Simulation summary

According to MACE-MPA-0 (machine-learned potential), PbB2Te4 (space group #97) has a ΔEf of 0.12 eV per atom.